First-principles data

formula; space group; system; theory; remark; result
hydroxylated monoclinic HfO₂(1̄11) surface (2.3 terminal OH/nm², 2.3 bridging OH/nm²); -; Zn atom (bonded to 2 C, and to 2 O of the surface) of intact adsorbed ZnEt2, adsorption density 0.76 nm⁻²; HSE06 ΔSCF on r2SCAN+rVV10 geometries; not checked against measurements; core-level Zn 2p3/2 binding-energy shift (relative to Zn bonded to 2 C in gaseous ZnEt2) -2.22 eV
Mo; Im3̄m, cubic; off-center F on the Mo site; PBEsol + defect scattering theory; -; specific residual resistivity (dilute limit) 9.51 μΩ cm per at.%
gas-phase reaction Zn(NMe2)(OiPr) → Zn(OiPr) + NMe2; -; -; PBE0-D3(BJ); not checked against measurements; "ΔH_diss(298 K) of the bond 265.0 kJ/mol; entropy change of the reaction at 298 K and 1 bar 171 J/(mol K)"
D513 Cu2Al3(11-20) with one adsorbed O atom per cell; -; in-plane cell area 142 Å²; PBEsol + Boltzmann transport; "the same calculation in r2SCAN missed its lab check on pure metals; a wider cell would probably scatter more"; "diffusivity of surface scattering, 1 - p (0 if perfectly specular) 0.431; surface-scattering contribution to the resistivity–thickness product per surface, thick-film limit, averaged over current directions 11.59 μΩ cm nm; resistivity increase due to surface scattering times film thickness, per surface, for thick films carrying current along [0001] 15.34 μΩ cm nm; resistivity increase due to surface scattering times film thickness, per surface, for thick films carrying current along [11̄00] 7.80 μΩ cm nm; diffuse scattering cross-section per defect, σ_diff 21.9 Å²; surface-defect resistivity increase times thickness, referred to the clean surface, per 1 nm⁻² of defects 5.89 μΩ cm nm"
ScAl7N8; Cm; B on Al's site, an ordered alloy, on the 4b site with 4 N neighbours at a mean 1.89 Å; HSE06 hybrid DFT; this charge state isn't settled; "distance between B and its nearest neighbor N in the +2 charge state 1.57 Å; magnitude of the B displacement from its lattice site for defect charge +2 0.28 Å; distance between B and its nearest neighbor N in the +1 charge state 1.50 Å; magnitude of the B displacement from its lattice site for defect charge +1 0.52 Å; distance between B and its nearest neighbor N in the -1 charge state 1.53 Å; magnitude of the B displacement from its lattice site for defect charge -1 0.75 Å"
amorphous AlN; -; one H2 molecule, at one cell's bottleneck, in a ring of 3 Al and 3 N atoms, centred 1.63 Å from the nearest atom of the undisturbed glass, closest contact H to N 1.67 Å; transition-state theory on r2SCAN+rVV10; "not checked against measurements; a learned potential made the glass; for the intact gas, which may also react with the glass; uncertain by an order of magnitude or more; a real film may be far more permeable"; "log₁₀[P/(mol m⁻¹ s⁻¹ Pa⁻¹)] (that cell, dilute gas, 25 °C) -100.3; log₁₀[P/(mol m⁻¹ s⁻¹ Pa⁻¹)] (that cell, dilute gas, 200 °C) -68.3; log₁₀[P/(mol m⁻¹ s⁻¹ Pa⁻¹)] (that cell, dilute gas, 400 °C) -52.2"
hexagonal Pd₂Si; -; cell and coordinates from the r²SCAN meta-GGA; LAK; -; "Sharvin conductance per unit area through the (0001) plane 0.486 ×10¹⁵ S/m²; Sharvin conductance per unit area through the (101̄0) plane 0.368 ×10¹⁵ S/m²; Sharvin conductance per unit area through the (112̄0) plane 0.377 ×10¹⁵ S/m²; Sharvin conductance per unit area through the (101̄1) plane 0.448 ×10¹⁵ S/m²"
amorphous InGaZnO4 of low density (4.75 g/cm³); -; "Ga atom (bonded to 4 O; 3.33 Å from the defect) at an O vacancy (charge +2; the missing O was bonded to 1 In and 2 Ga; nearest metals Ga at 1.9 Å, Ga at 2.0 Å, In at 2.4 Å, Ga at 3.3 Å and Ga at 3.5 Å)"; HSE06 on r2SCAN geometries; "such values missed their lab check; a learned potential made the glass"; C_Q (e²qQ/h) of ⁷¹Ga 7.3 MHz
*TiCl₄ + *AlI₂ → *AlClI₂ + *TiCl₃ on Al-terminated Al₃Ti(110); -; -; RPBE//rev-vdW-DF2; this method puts whole depositions too far uphill; surface reaction energy ΔE, each adsorbate in its own cell 0.22 eV
gaseous Ir(MeCp)(cod); -; name: (1,5-cyclooctadiene)(methylcyclopentadienyl)iridium; B2GP-PLYP-D3(BJ)//ωB97X-D3(BJ); not checked against measurements; "vertical IP 7.06 eV; adiabatic ionization energy 6.66 eV"
dissociative electron capture by gaseous W(CO)(NO) to form the W(NO)⁻ anion and neutral CO; -; -; ωB97M-V//ωB97X-D3(BJ); "not checked against measurements; a ground state's spin is unsure; spin-contaminated"; thermochemical threshold Eth(0 K) -0.36 eV
tungsten at the Σ3 (111)[11̄0] symmetric tilt grain boundary in fcc copper; -; one solute per 0.66 nm² of boundary area; GGA-PBEsol; only its sign in r2SCAN was checked against measurements; Rice-Wang ΔW_sep per solute, most favorable free-surface site on either side of the fracture (< 0 embrittling) 0.05 eV
aqueous half-reaction [MoOF(OH)3]⁻ + H2O + e⁻ ⇌ [MoF(OH)5]²⁻; -; -; ωB97M-V/C-PCM//B3LYP-D4 with no outer waters and a literature proton hydration energy; the same calculation in ωB97M-V/SMD missed its lab check; standard potential E° vs. SHE -1.53 V
gas-phase dissociation Ta(NtBu)H2⁺ → TaH2 + NtBu⁺ (rearranged); -; -; ωB97M-V//ωB97X-D3(BJ); "not checked against measurements; unsure, as CCSD(T) disagrees; a ground state's spin is unsure"; energy change on dissociation at 0 K 5.31 eV
amorphous Si3N4 with 4.3 NH2 and 4.3 NH per nm²; -; "reaction [C8H17O3P]H* + RuO4 → [C8H17O3P]ORuO2(OH)* at a full inhibitor layer of octylphosphonic acid (bound by OctPO3H2 + NH2* → PC8H18O3* + NH3; 4.3 per nm²), 1.16 nm² cell"; r2SCAN+rVV10; "one patch of a glass that a learned potential made; the slab has a lower form"; "reacting H–O bond distance at the saddle point 1.14 Å; reacting C–O bond distance at the saddle point 2.52 Å; reacting C–H bond distance at the saddle point 1.46 Å"
scandium-doped wurtzite GaN (16.7% of cation sites); -; (0001) film, -2% biaxial strain, one Ga₄₀Sc₈N₄₈ SQS; r2SCAN meta-GGA; not checked against measurements; longitudinal acoustic velocity along c (open circuit) 7.92 km s⁻¹
H⁻ formation from gas-phase CrH by electron attachment with loss of atomic Cr; -; -; CCSD(T)//ωB97X-D3(BJ); not checked against measurements; thermochemical threshold Eth(0 K) 1.50 eV
α-quartz SiO2(10-10) with 7.6 vicinal silanols per nm²; -; etch step (*O)3SiF + HF(g) + H2O(g) → (*O)2SiF2 + *OH + H2O(g) (HF breaking the Si-O back bond, with H2O as the proton's relay), 1.31 nm² cell; transition-state theory on r2SCAN+rVV10; "this method missed its lab check on barriers; a higher saddle may lie on the way; a lower path may exist; the reference surface relaxed to a lower form"; "common logarithm of the elementary-step rate constant in s⁻¹ at 25 °C, referenced to the adsorbed state -15.2; common logarithm of the elementary-step rate constant in s⁻¹ at 250 °C, referenced to the adsorbed state -3.9; common logarithm of the elementary-step rate constant in s⁻¹ at 600 °C, referenced to the adsorbed state 2.1"
one Rh atom on free-standing pristine monolayer GaSe; -; where it lands; r2SCAN+rVV10; this method missed its lab check; out-of-plane distance from the center plane of the sheet 3.00 Å
Al-doped rutile TiO₂ with 2 Al replacing Ti and 1 O vacancy per 16 formula units; -; (110) film commensurately strained to a RuO₂ substrate, minimum-energy configuration among those examined, Cm symmetry, ideal rutile axes ordered a ≤ b; PBEsol on r2SCAN+rVV10 geometries; "this method missed its lab check; the rutile cell can't hold a distortion that may lower it; for one orientation of the dopants"; "electronic contribution to the permittivity along a 6.36; ε∞ along b 6.36; optical dielectric constant along the c axis 7.10"
cleavage of the Si–H bond in the Si(GeH₃)F₂–H cluster model of SiGe by HF₂⁻ in aqueous solution; -; 3 additional explicit water molecules, 1 M etchant, associative mechanism; ωB97M-V/SMD//B3LYP-D4; this method missed its lab check; "Gibbs energy of activation at 25 °C taken as the largest increase from the reactants or any preceding minimum 28.7 kJ/mol; log10 k (Eyring, per bond, k in s⁻¹, 25 °C, 1 M etchant) 7.8; dilute-limit log k at 25 °C (k = second-order Eyring rate constant per bond in M⁻¹ s⁻¹) 8.2"
regular network O atom close to the interface of amorphous HfO₂ on amorphous InGa₃Zn₂O₈; -; 6.3 Å into the amorphous InGa3Zn2O8 from interface 2, total charge +1, reaction: O-H → H on another O, sought towards the channel's middle; r2SCAN meta-GGA; "one path at one site in one model; the start is hardly a minimum; the reactants have a lower arrangement; not checked against measurements"; activation barrier in the forward direction 0.00 eV
InAl7N8; Cm; C on In's site, an ordered alloy; DD-RSH-CAM; "a charge may not be stable; this method missed its lab check on levels"; emission FWHM at 300 K for hole capture in charge state 0 0.78 eV
Si-O bond breaking by F⁻(aq) in SiO₂ modeled as a SiF₃-OSi(OH)₃ cluster; -; 3 additional explicit water molecules, 1 M etchant, associative mechanism; r2SCAN-D4/SMD//B3LYP-D4; "this method missed its lab check; the change with temperature is unreliable"; log10 k (Eyring, per bond, k in s⁻¹, 80 °C, 1 M etchant) 7.9